With DFT (r2SCAN), we obtain for a pair of substitutional tantalum (replacing copper) and interstitial hydrogen atoms in copper (Cu) in Fm3̄m, no. 225 (separated by 1.98 Å, 4 host atoms adjacent to both, 5 Cu around H, 108-site supercell) (remark: not checked against measurements) a binding energy of the complex (positive if association is favoured) of 0.053 eV. With r2SCAN+rVV10, we obtain for Mo_2 on single-layer MoS₂ (unreacted with the surface) (remark: this method missed its lab check; rests on an intact structure that is metastable against reacting with the surface) an energy of the heaped or upright form less the flat-lying form of 0.22 eV. Calculations on N in an interstitial position (Nᵢ) in molybdenum (Mo) in Im3̄m, no. 229 (in equilibrium with N₂ at 1 bar, compound phases excluded) with DFT (r2SCAN) (remark: this method missed its lab check on heats of solution) yield a base-10 logarithm of the solid solubility of nitrogen at 100 °C in atoms per matrix atom of -11.8, a base-10 logarithm of the solid solubility of nitrogen at 400 °C in atoms per matrix atom of -8.3 and a base-10 logarithm of the solid solubility of nitrogen at 800 °C in atoms per matrix atom of -6.6. Calculations on amorphous Al₂O₃ with 7.2 F per nm², with adsorbed CH₄ (coverage 0.90 × 10¹⁴ cm⁻², molecular state) with r2SCAN+rVV10 (remark: one small patch, and a learned potential made the glass; the surface is metastable, as it has a lower form) yield an adsorbate net charge from Bader analysis of 0.02 e and an adsorption-induced vacuum level shift of -0.32 eV. Calculations on the reaction HCHO* → CH2* + O* on Al/Ni-terminated NiAl(110) with harmonic transition-state theory on rev-vdW-DF2 (remark: this method missed its lab check on barriers) yield a log10(k_f/s⁻¹) at 200 °C of 6.6, a log10(k_f/s⁻¹) at 300 °C of 7.8, a log10(k_f/s⁻¹) at 400 °C of 8.6, a log10 of the reverse reaction rate per site in s⁻¹ at unit coverages and 300 °C of 2.8 and a log10 of the reactive sticking coefficient at 300 °C of -0.1. With r2SCAN+rVV10, we obtain for the etch step *ReCl4 + *Cl → ReCl5(g) (the Re is an adatom, and takes Cl from the terrace) on Re(0001) whose terrace holds 3.8 Cl atoms per nm² (surface unit cell of 1.05 nm²) a QTAIM charge of the reacting Cl atom in the transition state of -0.52 e. With DFT (r2SCAN), we obtain for Ga-substituted ZnO (P63mc, Zn-site dopant fraction 2.78%, dopant concentration 1.2×10²¹ cm⁻³) (neutral dopant in a 3m configuration, repeated periodically, cell clamped at the dopant-free r2SCAN lattice) (remark: not checked against measurements) a mean Ga nearest-neighbour bond length of 1.877 Å, a minimum nearest-neighbour distance of Ga of 1.876 Å, a longest bond length around Ga of 1.879 Å, a distance of Ga from the ideal lattice position of 0.00 Å and a mean nearest-neighbour distance at the substitution site in the pristine host of 1.973 Å. Calculations on the product adduct in the gas-phase ligand-exchange reaction of SnCl₂ with AlH₃ to give SnHCl and AlH₂Cl (spin singlet) with PBE0-D3(BJ)//ωB97X-D3(BJ) (remark: not checked against measurements) yield an enthalpy change from the free reactants at 298 K of -165.7 kJ mol⁻¹. Calculations on the reaction O-H* + Ta(NMe2)5 → O-Ta(NMe2)4* + HNMe2 (Ta(NMe2)5 = pentakis(dimethylamido)tantalum) at a full inhibitor layer of acetic acid (bound by AcOH + OH* → C2H3O2* + H2O; 3.4 per nm²), less one molecule per cell, on amorphous SiO₂ surface bearing 4.1 OH groups per nm² (1.45 nm² surface unit cell) with rev-vdW-DF2//r2SCAN+rVV10 (remark: not checked against measurements; one patch of a glass that a learned potential made; the slab has a lower form) yield a reaction energy to the adsorbed products, relative to the separated reactants of -0.37 eV and an E(separated products) − E(separated reactants) of -1.13 eV. Calculations on C on O's site next to Sr on Hf's site in monoclinic HfO2 in P21/c (charge +4, at a 3-fold site of O, C1 symmetry) with HSE06 at r2SCAN's lattice yield an average distance between the defect C atom and 3 neighboring O atoms of 1.278 Å. Calculations on an O atom (bonded to 1 In, 1 Ga and 1 Zn; 3.51 Å from the defect) at an O vacancy (charge 0; the missing O was bonded to 3 In and 1 Zn; nearest metals In at 1.5 Å, In at 2.0 Å, In at 2.4 Å, Zn at 2.5 Å and Zn at 3.1 Å) in amorphous InGaZnO4 with DFT (r2SCAN) (remark: such values missed their lab check; a learned potential made the glass) yield a ¹⁷O NMR quadrupolar coupling parameter C_Q of -3.75 MHz and an EFG asymmetry parameter η of 0.52. Calculations on antipolar orthorhombic (Pbca) Hf0.5Zr0.5O2 with La on 6.25% of the cation sites and compensating vacancies on 1.56% of the O sites (clamped to the polar phase's (001) plane at +3% biaxial strain, in its own lowest orientation, one quasi-random Hf15Zr15La2O63 cell) with r2SCAN+rVV10 (remark: not checked against measurements) yield a smallest of the three pseudocubic lattice parameters of 4.923 Å, a pseudocubic lattice parameter b_pc, with a_pc ≤ b_pc ≤ c_pc of 5.218 Å and a pseudocubic long-axis length of 5.440 Å. Calculations on the gas-phase ion-pair formation e⁻ + Ru(allyl)I(CO)2 → RuI(CO)2⁻ + allyl⁺ + e⁻ with PBE0-D3(BJ)//ωB97X-D3(BJ) (remark: not checked against measurements) yield a thermodynamic threshold (T = 0 K) of 7.90 eV. Calculations on wurtzite AlN, 180° domain wall, (112̄0) wall plane (IDB in the armchair configuration) with r2SCAN+rVV10 (remark: this method missed its lab check) yield a domain-wall expansion (wall-normal) of 4 pm. Calculations on SiC in P63mc (4H polytype, in biaxial tension in (10-10), equal strains in the plane, free along its normal) with DFT (PBEsol) (remark: past the first instability in r2SCAN) yield an average in-plane true stress at 16% biaxial strain of 45.1 GPa, an average in-plane true stress at 18% biaxial strain of 45.8 GPa, an average in-plane true stress at 20% biaxial strain of 45.8 GPa and an average in-plane true stress at 22% biaxial strain of 45.0 GPa. Calculations on HfCl4 adsorbed on a full inhibitor layer of (dimethylamino)trimethylsilane (bound by SiMe3(NMe2) + H* → SiC3H9* + C2H7N; 3.4 per nm²), less one molecule per cell, on amorphous TiO₂ surface bearing 4.1 OH groups per nm² (1.46 nm² surface unit cell) with transition-state theory on rev-vdW-DF2//r2SCAN+rVV10 (remark: not checked against measurements; one patch of a glass that a learned potential made; with estimated vibrations) yield an Arrhenius E_a for molecular desorption at 250 °C of 1.34 eV, a log10 of the rate constant for non-dissociative desorption in s⁻¹ at 150 °C of 2.5, a log10 of the rate constant for non-dissociative desorption in s⁻¹ at 250 °C of 5.6 and a log10 of the rate constant for non-dissociative desorption in s⁻¹ at 350 °C of 7.6. Calculations on the reaction Al(CH3CH(CH3)O)(N(CH3)2)* → Al(N(CH3)2)* + CH3CH(CH3)O* on Al-terminated Al3Ti(110) with rev-vdW-DF2 (remark: this method missed its lab check) yield a reaction barrier measured from the adsorbed reactant of 0.99 eV. Calculations on polar orthorhombic Hf₀.₅Zr₀.₅O₂ (space group 29) with cation-site Mg at 3.12% and compensating O vacancies on 1.56% of the O sublattice ((001)-oriented film at -1% epitaxial strain, biaxial, one Zr₁₆Hf₁₅MgO₆₃ special quasirandom structure, uniform switching through the t-phase) with DFT (PBEsol) (remark: not checked against measurements) yield a ferroelectric switching barrier of 47.9 meV per formula unit, an E_reversed − E_initial (dopants fixed in place) of 10.3 meV per formula unit and a P_s = ΔP/2 along the c axis of 53.2 μC cm⁻². With CCSD(T) with measured sublimation enthalpies, we obtain for the reaction Ir(CH2CHCH2)3(g) + 3/2 chd(g) → Ir(s) + 3/2 C6H6(g) + 3 CH3CHCH2(g) (chd: 1,3-cyclohexadiene) a ΔH_r at 298 K of -2.12 eV. With r2SCAN+rVV10, we obtain for the etch step Cl2(g) → Cl (on a further H) + Cl (on the site's own Si and its neighbour Si), with the surface's Si-Si (the named bond) and Si-H parted, which frees HCl (the first reaction of Cl2 near the Si-Si chain bond of (*Si)(*SiH)SiCl2; once the site has reacted with 1 HCl) on H-covered Si(110) with one adatom bound to each topmost Si (1.25 nm² supercell) (remark: so low a frequency is only rough) a transition-state imaginary frequency ν‡ (lower limit) of 141 cm^-1. With r2SCAN+rVV10, we obtain for polar orthorhombic (Pca21) HfO2 with Ce on 6.25% of the cation sites (clamped to the polar phase's (111) plane at 0% biaxial strain, in its own lowest orientation, one quasi-random Hf30Ce2O64 cell) (remark: not checked against measurements) a smallest of the three pseudocubic lattice parameters of 5.051 Å, a pseudocubic lattice parameter b_pc, with a_pc ≤ b_pc ≤ c_pc of 5.077 Å and a pseudocubic long-axis length of 5.248 Å. Calculations on Co on Mg's site in MgO in Fm-3m (in its lowest form at each charge) with HSEsol (remark: the supercell may bias an open shell's anisotropy; not checked against measurements) yield an isotropic elastic dipole in charge state -1 with the Fermi level at the VBM (positive for lattice expansion) of 3.2 eV. Calculations on the gas-phase dissociation PhCN → Ph + CN (parent molecule: benzonitrile) with PBE0-D3(BJ)//ωB97X-D3(BJ) (remark: not checked against measurements) yield a 0 K bond dissociation energy of 5.89 eV. With binary-encounter-Bethe (BEB) theory on Hartree-Fock orbitals with an ωB97M-V threshold, we obtain for gaseous LaCl3(C2H4) (name: trichloro(ethylene)lanthanum) (remark: not checked against measurements; Hartree-Fock's electronic state may differ from DFT's) a k_ion (Maxwellian electrons, k_BT = 2 eV) of 3.8e-16 m³/s, a k_ion (Maxwellian electrons, k_BT = 3 eV) of 3.6e-15 m³/s, a k_ion (Maxwellian electrons, k_BT = 5 eV) of 2.6e-14 m³/s and a k_ion (Maxwellian electrons, k_BT = 10 eV) of 1.3e-13 m³/s.